First-principles data

Si: the Si(001) surface with 1 C and 2 H added, and 2 Si removed, structure 945867 by PBEsol → energy change from the start -0.53 eV
AlN: AlN with 1 C and 2 O added, and 2 N removed, structure aca7c9 by r2SCAN → energy change from the start -1.62 eV
GaN: GaN with 1 Al and 2 H added, and 1 Ga removed, in charge state +2, structure e9ca60 by r2SCAN → energy change from the start -0.35 eV
HfO2: polar orthorhombic HfO2 with 1 O, 1 Y and 2 H added, and 1 Hf removed, in charge state +1, structure 1fc0a2 by PBEsol → energy change from the start 0.31 eV
TiN: the TiN(001) surface with 1 Cl and 2 H added, and 1 N removed, structure 22668a by PBEsol → energy change from the start -2.96 eV
SiC: 4H-SiC with 4 C added and 1 Si removed, in charge state −2, structure 3da241 by PBEsol → energy change from the start 0.32 eV
Al2O3: α-Al2O3 with 1 Hf and 1 Mg added, and 3 Al removed, in charge state −1, structure 9125c4 by PBEsol → energy change from the start -0.20 eV
Ge: germanium with 2 O added and 1 Ge removed, in charge state −2, structure d24275 by r2SCAN → energy change from the start 0.00 eV